Compound & Space group & Case & Theory & Remark & Result \\
\hline
Co5Cu3 & Fmm2 & -0.5% biaxial strain in the (010) plane & SevenNet-0 (machine-learned potential) & - & atomic volume 11.3 Å^3/atom \\
KLaZr2O6 & Pmm2, No. 25 & - & vdW-DF-cx & doubtful & mh* (harmonic average over directions) 2.027 m_0 \\
MnHg2S3 & I-4m2, No. 119 & under biaxial strain of +1.5% in the (100) plane & GGA-PBE & - & theoretical electronic band gap 0.36 eV \\
InGaAs2 & P3m1 & +1.6% biaxial strain in the (0001) plane, other dimensions held & GFN1-xTB (tight binding) & - & strain energy per atom 4.934 meV/atom; ⟨σ∥⟩ (tension positive) 1.888 GPa \\
Sc2In3AlN6 & Amm2, No. 38 & uniaxial strain ∥ [010]: +3%, transverse dimensions constant & GGA-PBEsol & - & theoretical electronic band gap 1.09 eV \\
In3AsSb2 & P3m1, No. 156 & under biaxial strain of +1.5% in the (0001) plane & GGA-PBEsol & - & atomic volume 33.2 Å^3/atom \\
SrHfO3 & Pm-3m, No. 221 & lattice fixed to that of SrTiO3 & GGA-PBEsol & - & ⟨ε∞⟩ 4.471; long-wavelength refractive index n∞ averaged over polarisation directions 2.115; extraordinary minus ordinary refractive index 0.000 \\
Mg2CdZnO4 & C2/m, No. 12 & under biaxial strain of -2% in the (100) plane & HSE06+D3(BJ)-ATM & - & theoretical minimum direct band gap 3.096 eV \\
LiAl & Fd-3m & on the lattice of LiIn & r²SCAN & - & lowest optical-branch frequency at the BZ center (negative for an imaginary mode) 188.1 cm-1 \\
LiAu3 & I4/mmm & +0.75% biaxial strain in the (001) plane & WC & - & electronic DOS in a window of about ±0.2 eV centered on the Fermi energy 0.235 states/eV per atom; Fermi velocity averaged over the Fermi surface 11.04 10⁵ m/s; strain energy per atom 0.768 meV/atom; ⟨σ∥⟩ (tension positive) 0.879 GPa \\
PbSiC2 & P3m1, No. 156 & (0001) plane strained biaxially by -3%, remaining dimensions unchanged & GW (G0W0 from PBEsol) & - & theoretical electronic band gap 1.01 eV \\
ordered PbS0.5Te0.5 & C2/m, No. 12 & uniaxial strain ε = -1.5% along [001] & PET-OMat-S (machine-learned potential) & - & atomic volume 31.0 Å^3/atom \\
Ba6CN2Te & P-6m2, No. 187 & - & GGA-PBE & - & cell parameter a 7.403 Å; length of lattice vector c 6.609 Å; density ρ 5.250 g/cm³; mean NN distance 2.870 Å \\
Li2PbZrSe4 & Pmm2, No. 25 & under 2 GPa & GGA-PBEsol & - & theoretical electronic band gap 0.00 eV \\
In3GaTeSe3 & P3m1, No. 156 & - & HSE06@PBE & - & theoretical electronic band gap 0.59 eV \\
AgLaO2 & R-3m, No. 166 & - & GGA-PBE & - & effective mass of electrons 0.39 m_0 \\